Simulation summary

Calculations on V6Mn4CoPd [I4/mmm, no. 139] with DFT-LDA (remark: doubtful: it includes the strain energy of another functional's geometry) yield an excess enthalpy over a mechanical mixture of P4/mmm V3Mn2Co and P4/mmm V3Mn2Pd of 43.65 meV/atom.